Q: What does PBEsol give for LuCuIn3 (No. 107)?
A: The ρ0λ within the basal plane is 19.25 10⁻¹⁶ Ω m², the bulk resistivity × MFP, c direction is 40.83 10⁻¹⁶ Ω m², the Poisson's ratio νH in the Hill approximation is 0.305, the polycrystalline longitudinal elastic wave velocity vl is 3.585 km s⁻¹, the polycrystalline transverse sound velocity is 1.898 km s⁻¹ and the Debye characteristic temperature from elastic data is 226.3 K.

Q: What does r²SCAN give for LaAuAs (No. 156)?
A: The ρ0λ within the basal plane is 22.54 10⁻¹⁶ Ω m² and the bulk resistivity × MFP, c direction is 16.85 10⁻¹⁶ Ω m².

Task: estimate the N12 result for IrNi (No. 123).
Answer: ρ0λ within the basal plane 4.704 10⁻¹⁶ Ω m² and bulk resistivity × MFP, c direction 5.315 10⁻¹⁶ Ω m²

Q: What does PBEsol give for YScGe (P4/nmm)?
A: The ρ0λ within the basal plane is 19.57 10⁻¹⁶ Ω m², the bulk resistivity × MFP, c direction is 22.79 10⁻¹⁶ Ω m², the Poisson's ratio νH in the Hill approximation is 0.229, the polycrystalline longitudinal elastic wave velocity vl is 5.385 km s⁻¹, the polycrystalline transverse sound velocity is 3.194 km s⁻¹ and the Debye characteristic temperature from elastic data is 373.4 K.

Task: estimate the PBEsol result for ZrSi2Ge (No. 139) (on the lattice of ZrGa2Ge).
Answer: ρ0λ within the basal plane 8.729 10⁻¹⁶ Ω m² and bulk resistivity × MFP, c direction 9.391 10⁻¹⁶ Ω m²

Q: What does r²SCAN give for Hf2TiAl (No. 123)?
A: The ρ0λ within the basal plane is 13.22 10⁻¹⁶ Ω m² and the bulk resistivity × MFP, c direction is 13.61 10⁻¹⁶ Ω m².

Q: What does r²SCAN give for WNi2Ag (No. 123)?
A: The ρ0λ within the basal plane is 8.341 10⁻¹⁶ Ω m² and the bulk resistivity × MFP, c direction is 10.65 10⁻¹⁶ Ω m².

Task: estimate the PBEsol result for BaMgZn2Ga2 (P-3m1).
Answer: ρ0λ within the basal plane 14.81 10⁻¹⁶ Ω m², bulk resistivity × MFP, c direction 18.84 10⁻¹⁶ Ω m², Poisson's ratio νH in the Hill approximation 0.238, polycrystalline longitudinal elastic wave velocity vl 4.168 km s⁻¹, polycrystalline transverse sound velocity 2.444 km s⁻¹ and Debye characteristic temperature from elastic data 290.0 K

Q: What does PBEsol give for Ag3Sn (No. 139)?
A: The ρ0λ within the basal plane is 10.46 10⁻¹⁶ Ω m² and the bulk resistivity × MFP, c direction is 12.37 10⁻¹⁶ Ω m².

Q: What does PBEsol give for ZnGa3 (No. 187) (on the lattice of ZnAl3)?
A: The ρ0λ within the basal plane is 5.139 10⁻¹⁶ Ω m² and the bulk resistivity × MFP, c direction is 6.760 10⁻¹⁶ Ω m².

Q: What does PBEsol give for TiVW (No. 129)?
A: The ρ0λ within the basal plane is 4.711 10⁻¹⁶ Ω m², the bulk resistivity × MFP, c direction is 11.79 10⁻¹⁶ Ω m², the Poisson's ratio νH in the Hill approximation is 0.391, the polycrystalline longitudinal elastic wave velocity vl is 4.763 km s⁻¹, the polycrystalline transverse sound velocity is 2.017 km s⁻¹ and the Debye characteristic temperature from elastic data is 275.7 K.

Task: estimate the PBEsol result for MgYZr2C (No. 123).
Answer: ρ0λ within the basal plane 15.84 10⁻¹⁶ Ω m², bulk resistivity × MFP, c direction 15.13 10⁻¹⁶ Ω m², Poisson's ratio νH in the Hill approximation 0.216, polycrystalline longitudinal elastic wave velocity vl 6.349 km s⁻¹, polycrystalline transverse sound velocity 3.823 km s⁻¹ and Debye characteristic temperature from elastic data 460.6 K